Simulation summary

gas-phase dissociation EtPO3H2 → PO(OH)2 + C2H5, parent molecule: ethylphosphonic acid by CCSD(T)//ωB97X-D3(BJ) (remark: not checked against measurements) → bond dissociation energy at 0 K 3.91 eV
gas-phase dissociation c-C2H4O → C2H3O (SMILES [CH]1CO1) + H, parent molecule: ethylene oxide by CCSD(T)//ωB97X-D3(BJ) (remark: not checked against measurements) → bond dissociation energy at 0 K 4.42 eV
gas-phase GeCl2(NH3) fragmenting into GeCl(NH3) and atomic chlorine by ωB97M-V//ωB97X-D3(BJ) (remark: not checked against measurements) → bond dissociation energy at 0 K 4.18 eV
the gas-phase dissociation GaMe(nBu) → Ga(nBu) + CH3 by r2SCAN-D4//ωB97X-D3(BJ) (remark: not checked against measurements) → bond dissociation energy at 0 K 1.50 eV
the gas-phase dissociation HfCl3(OMe) → HfCl3 + OCH3 by r2SCAN-D4//ωB97X-D3(BJ) (remark: not checked against measurements) → bond dissociation energy at 0 K 5.18 eV
the gas-phase dissociation MoO2I2 → MoOI2 + O by B2GP-PLYP-D3(BJ)//ωB97X-D3(BJ) (remark: not checked against measurements) → bond dissociation energy at 0 K 6.42 eV
gas-phase FeI(CO)4 fragmenting into Fe(CO)4 and atomic iodine by PBE0-D3(BJ)//ωB97X-D3(BJ) (remark: not checked against measurements; a ground state's spin is unsure) → bond dissociation energy at 0 K 2.21 eV
gas-phase dissociation GaH2(SMe) → GaH(SMe) + H by B2GP-PLYP-D3(BJ)//ωB97X-D3(BJ) (remark: not checked against measurements) → bond dissociation energy at 0 K 3.29 eV
gas-phase dissociation SbCl2(NMe2) → SbCl(NMe2) + Cl by CCSD(T)//ωB97X-D3(BJ) (remark: not checked against measurements) → bond dissociation energy at 0 K 3.50 eV
unimolecular gas-phase decomposition of BH(PH3) to BH + PH3 by r2SCAN-D4//ωB97X-D3(BJ) (remark: not checked against measurements) → bond dissociation energy at 0 K 1.60 eV
gas-phase dissociation Ga(NMe2)3 → Ga(NMe2)2 + NMe2 by r2SCAN-D4//ωB97X-D3(BJ) (remark: not checked against measurements) → bond dissociation energy at 0 K 2.84 eV
the gas-phase dissociation Al(nBu)Cl2 → Al(nBu)Cl + Cl by r2SCAN-D4//ωB97X-D3(BJ) (remark: not checked against measurements) → bond dissociation energy at 0 K 5.04 eV
gas-phase dissociation InBr3(PMe3) → InBr2(PMe3) + Br by ωB97M-V//ωB97X-D3(BJ) (remark: not checked against measurements) → bond dissociation energy at 0 K 3.46 eV
gas-phase dissociation tBuF → CH3CF(CH2)CH3 + H, parent molecule: tert-butyl fluoride by CCSD(T)//ωB97X-D3(BJ) (remark: not checked against measurements) → bond dissociation energy at 0 K 4.40 eV
gas-phase Si3H8 fragmenting into SiH(SiH3)2 and atomic hydrogen by PBE0-D3(BJ)//ωB97X-D3(BJ) (remark: not checked against measurements) → bond dissociation energy at 0 K 3.48 eV
gas-phase dissociation HfBr(NMe2) → Hf(NMe2) + Br by r2SCAN-D4//ωB97X-D3(BJ) (remark: not checked against measurements; the spin-orbit correction may lower a closed shell slightly too much) → bond dissociation energy at 0 K 4.67 eV
gas-phase GeHBr2 fragmenting into GeBr2 and atomic hydrogen by CCSD(T)//ωB97X-D3(BJ) (remark: not checked against measurements) → bond dissociation energy at 0 K 1.36 eV
the gas-phase dissociation ZrCl(OH)2 → ZrCl(OH) + OH by r2SCAN-D4//ωB97X-D3(BJ) (remark: not checked against measurements; a ground state's spin is unsure) → bond dissociation energy at 0 K 5.58 eV
gas-phase dissociation Mo(CO)5(PMe3) → Mo(CO)5 + PMe3 by ωB97M-V//ωB97X-D3(BJ) (remark: not checked against measurements) → bond dissociation energy at 0 K 1.93 eV
the gas-phase dissociation SiMe3(NCO) → SiMe3 + NCO by PBE0-D3(BJ)//ωB97X-D3(BJ) (remark: not checked against measurements) → bond dissociation energy at 0 K 5.24 eV
gas-phase dissociation SnMe3(OPh) → SnMe3 + OPh by B2GP-PLYP-D3(BJ)//ωB97X-D3(BJ) (remark: not checked against measurements; spin-contaminated) → bond dissociation energy at 0 K 3.17 eV
gas-phase monomerization of [InH3]2 by B2GP-PLYP-D3(BJ)//ωB97X-D3(BJ) (remark: not checked against measurements) → bond dissociation energy at 0 K 1.02 eV
the gas-phase dissociation Si(OH)2 → Si(OH) + OH by ωB97M-V//ωB97X-D3(BJ) (remark: not checked against measurements) → bond dissociation energy at 0 K 5.42 eV
gas-phase dissociation WF5(NEtMe) → WF5 + NEtMe by r2SCAN-D4//ωB97X-D3(BJ) (remark: not checked against measurements) → bond dissociation energy at 0 K 3.25 eV